Computed values

OsSbTe (space group P2₁/c) by HSE06 → heat of formation -0.23 eV per atom